DFT results

tetragonal AuNbTi (space group P4/nmm), (100) surface plane, 8.3 Å film; rMS-RPBEl; density of states within about 0.2 eV of the Fermi energy 0.915 states/eV per atom
rhombohedral Ti5Si (space group R32), (10-10) surface plane, 5.7 Å film; r2SCAN; density of states within about 0.2 eV of the Fermi energy 1.237 states/eV per atom
monoclinic Rb2HOCl (space group P21/m), (010) surface plane, 8.8 Å film; HSE06; calculated direct gap Eg,dir 4.672 eV
Ca3La5Se8 (space group R-3m), neutral Se vacancy (next to 3 Ca and 3 La), 32-atom cell, from the pure elements; vdW-DF-cx (remark: doubtful: it includes the strain energy of another functional's geometry); E_f 5.0 eV
orthorhombic Si2CGe (space group Fmm2), (110) surface plane, 6.5 Å film; PBEsol; EA 4.6 eV
tetragonal La5CSe4 (space group I4); r2SCAN; density of states within about 0.4 eV of the Fermi energy 0.463 states/eV per atom
orthorhombic CuPt2 (space group Pnma); r2SCAN; V/N 14 Å³/atom
tetragonal Zn2Ni3W (space group P4/mmm), (110) surface plane, 7.5 Å film; PBEsol; work function φ 4.7 eV
Au2Cu3InSn6 (space group P-3m1), (10-10) surface, 7.4 Å film; PET-OMat-S (machine-learned potential); surface energy 0.5 J/m2
hexagonal CuSrP (space group P-6m2), point defect v_P (q = 0), 24-atom cell, from the pure elements; r2SCAN; E_f 3.8 eV
monoclinic Sb2TeSeBr2 (space group Pm); LDA; V/N 30 Å³/atom
cubic MgTe (magnesium telluride) (space group F-43m), point defect Cl_Te, 1 in 16; HSE06 (remark: doubtful: it includes the strain energy of another functional's geometry); ΔE_sub 1.1 eV